With PBE, we obtain for LuCo<sub>2</sub>P<sub>2</sub> (I4/mmm, #139) a formation energy from the elements of -0.95 eV per atom.